Calculated properties

| formula | symmetry | case | theory | lattice constant a [Å] | lattice constant c [Å] | mean distance from the doped site to its 6 nearest neighbours [Å] | change in volume per atom [%] |
|---|---|---|---|---|---|---|---|
| InCdScO4 | #160 | zirconium substituting for indium (Zr_{In}), 1 in every 4 substituted | DFT-LDA | 3.421 | 27.40 | 2.161 | 0.166 |